Calculated properties

compound, symmetry, system, method, remark, result
β-Ga2O3, C2/m, "N on O's site next to a vacancy of Ga, on the Ga site with 4 O neighbours at a mean 1.84 Å and the O site with 3 Ga neighbours at a mean 1.87 Å, net spin 0 μB at charge +2 and 1 μB at charge +1", DD-r²SCAN + one-dimensional multiphonon theory with HSE06 coupling, "one charge is never the lowest (negative U); the same atoms are lower as another defect; it has rearranged away from the named sites; the host also self-traps holes; the repulsion is overstated; depends on where the coupling is taken; such values missed their lab check badly, and real capture can be far faster", σ_p(T = 300 K) for direct multiphonon capture of a hole at a defect of charge +1 4.8e-24 cm²
rutile titanium dioxide, "P4_2/mnm, tetragonal", "Ti-site W (W_Ti), spin state with total moment 0 μB for defect charge +2 and 1 μB for defect charge +1", HSE06 + one-dimensional multiphonon theory, "depends on the cell's size; from an extrapolated curve; other routes probably dominate; such values missed their lab check badly, and real capture can be far faster", "direct multiphonon electron capture cross-section at 300 K, charge state +2 1e-15 cm²; direct multiphonon electron capture cross-section at 150 K, charge state +2 3.4e-16 cm²; direct multiphonon electron capture cross-section at 450 K, charge state +2 1.7e-15 cm²; nonradiative electron capture coefficient at 300 K, direct multiphonon emission, for a center initially in charge state +2 1.3e-08 cm³/s; activation energy of the electron capture cross-section near 300 K, charge state +2 0.04 eV"
HfZrO4 (HZO), "Pc, monoclinic", "C–H complex (C_O–H_i), 1Hf+2Zr-coordinated O site (mean 2.11 Å), net spin polarization 0 μB in the +1 charge state and 1 μB in the 0 charge state", r²SCAN + one-dimensional multiphonon theory with HSE06 coupling, "a lower electronic state was found; one charge is never the lowest (negative U); the carrier changes its orbital on the way; one vibration describes it poorly; from an extrapolated curve; near or past the s-wave limit, so it only shows fast capture; such values missed their lab check badly, and real capture can be far faster", "direct multiphonon electron capture cross-section at 300 K, charge state +1 1.1e-14 cm²"
ZnSe (zinc selenide), -, "Se vacancy (V_Se), spin state with total moment 0 μB for defect charge +2 and 1 μB for defect charge +1", r²SCAN + one-dimensional multiphonon theory with HSE06 coupling, "one charge is never the lowest (negative U); one vibration describes it poorly; from an extrapolated curve; near or past the s-wave limit, so it only shows fast capture; such values missed their lab check badly, and real capture can be far faster", "direct multiphonon electron capture cross-section at 300 K, charge state +2 4.1e-13 cm²"
cubic yttrium oxide, -, "Y-site Si (Si_Y), on Y bonded to 6 O at 2.28 Å on average, magnetization 1 μB per cell at charge 0 and 0 μB per cell at charge -1, not the lowest-energy form at charge 0", HISS + one-dimensional multiphonon theory with HSE06 coupling, "it has rearranged away from the named sites; one charge is never the lowest (negative U); such values missed their lab check badly, and real capture can be far faster", "direct multiphonon electron capture cross-section at 300 K, charge state 0 3.1e-14 cm²"
4H-silicon carbide, -, "P–C complex (P_C–C_i), C site with quasi-cubic stacking, spin magnetic moments of 0 μB in the +3 charge state and 1 μB in the +2 charge state, with the +3 state in a metastable atomic configuration", HSE06 + one-dimensional multiphonon theory, "it has rearranged away from the named sites; the pair isn't bound at some charges; the carrier changes its orbital on the way; one vibration describes it poorly; the repulsion is overstated; such values missed their lab check badly, and real capture can be far faster", "σ_p(T = 300 K) for direct multiphonon capture of a hole at a defect of charge +2 1.4e-20 cm²; σ_p(T = 150 K) for direct multiphonon capture of a hole at a defect of charge +2 1e-22 cm²; σ_p(T = 450 K) for direct multiphonon capture of a hole at a defect of charge +2 1.4e-19 cm²; C_p (300 K, direct multiphonon capture, defect charge q = +2 before capture) 1.3e-13 cm³/s; activation energy of the hole capture cross section near 300 K for charge state +2 0.16 eV"
GaN (gallium nitride), -, "S–H complex (S_N–H_i), spin state with total moment 0 μB for defect charge +2 and 1 μB for defect charge +1", DD-r²SCAN + one-dimensional multiphonon theory with HSE06 coupling, "one charge is never the lowest (negative U); the pair isn't bound at some charges; from an extrapolated curve; near or past the s-wave limit, so it only shows fast capture; such values missed their lab check badly, and real capture can be far faster", "direct multiphonon electron capture cross-section at 300 K, charge state +2 1.2e-12 cm²"
beta-Si3N4, P63/m, "C on Si's site next to a vacancy of N, on the N site with 3 Si neighbours at a mean 1.74 Å, net spin 1 μB at charge -2 and 0 μB at charge -3, in a metastable form at charge -3", r²SCAN + one-dimensional multiphonon theory with HSE06 coupling, "the same atoms are lower as another defect; the repulsion is overstated; such values missed their lab check badly, and real capture can be far faster", "direct multiphonon electron capture cross-section at 300 K, charge state -2 1.2e-22 cm²"
alpha-alumina, -, "Ta in an interstitial position (Ta_i), spin state with total moment 1 μB for defect charge +2 and 2 μB for defect charge +1", HSE06 + one-dimensional multiphonon theory, "one charge is never the lowest (negative U); other routes probably dominate; such values missed their lab check badly, and real capture can be far faster", "direct multiphonon electron capture cross-section at 300 K, charge state +2 2e-18 cm²; direct multiphonon electron capture cross-section at 150 K, charge state +2 2.8e-18 cm²; direct multiphonon electron capture cross-section at 450 K, charge state +2 2.8e-18 cm²; nonradiative electron capture coefficient at 300 K, direct multiphonon emission, for a center initially in charge state +2 3.7e-11 cm³/s; activation energy of the electron capture cross-section near 300 K, charge state +2 0.01 eV"
AlN (aluminum nitride), -, "O in an interstitial position (O_i), M_tot = 1 μ_B at q = -1, M_tot = 0 μ_B at q = -2, metastable state at q = -2", DD-r²SCAN + one-dimensional multiphonon theory with HSE06 coupling, "one charge is never the lowest (negative U); one vibration describes it poorly; depends on where the coupling is taken; such values missed their lab check badly, and real capture can be far faster", "direct multiphonon electron capture cross-section at 300 K, charge state -1 1.6e-19 cm²"
hexagonal lanthanum oxide, "P-3m1, trigonal", "La-site Cu (Cu_La), spin state with total moment 1 μB for defect charge -1 and 0 μB for defect charge -2", r²SCAN + one-dimensional multiphonon theory with HSE06 coupling, "it has rearranged away from the named sites; one vibration describes it poorly; the host also self-traps holes; from an extrapolated curve; other routes probably dominate; near or past the s-wave limit, so it only shows fast capture; depends on where the coupling is taken; such values missed their lab check badly, and real capture can be far faster", σ_p(T = 300 K) for direct multiphonon capture of a hole at a defect of charge -2 5e-13 cm²
GaAs (gallium arsenide), -, "As–vacancy complex (As_Ga–V_Ga), spin state with total moment 1 μB for defect charge 0 and 0 μB for defect charge -1", HISS + one-dimensional multiphonon theory with HSE06 coupling, "the carrier changes its orbital on the way; from an extrapolated curve; other routes probably dominate; such values missed their lab check badly, and real capture can be far faster", "direct multiphonon electron capture cross-section at 300 K, charge state 0 1.1e-23 cm²"